Crystal & Symmetry & Functional & Remark & Energy relative to the composition-weighted average of Sr$_3$SiCl$_2$ and Pb$_3$SiCl$_2$ in their Immm forms [meV/atom] \\
\hline
Pb$_5$SrSi$_2$Cl$_4$ & C2/m & HSE06 & doubtful: the cell and its end members may not have kept one structure & -84.73 \\